Calculated properties

Mo4O11 (space group P21/c) by rev-vdW-DF2 (remark: has imaginary modes) -> d$_{min}$(Mo-O) 1.759 Å, minimum O-O distance 2.670 Å
gaseous MoO2Cl(OH)⁻, doublet, anion of: chloro(hydroxo)dioxomolybdenum by ωB97X-D3(BJ) -> shortest Mo–O bond length (central atom to ligand) 1.708 Å, largest Mo–O separation between centre and ligand 1.957 Å, distance between Mo and Cl 2.384 Å, Cl-Mo-O bond angle (min.) 89 deg, θ$_{max}$(Cl–Mo–O) 113 deg, smallest O–Mo–O valence angle 111 deg
gaseous Mo(OH)3⁺, triplet, cation of: trihydroxomolybdenum by ωB97X-D3(BJ) (remark: a ground state's spin is unsure) -> shortest Mo–O bond length (central atom to ligand) 1.790 Å, largest Mo–O separation between centre and ligand 1.826 Å, smallest O–Mo–O valence angle 111 deg, widest angle at molybdenum between two Mo–O bonds 138 deg
gaseous MoO2H2⁺, doublet, rearranged, cation of: dihydridodioxomolybdenum by ωB97X-D3(BJ) -> shortest molybdenum–oxygen distance 1.619 Å, shortest molybdenum–hydrogen distance 1.663 Å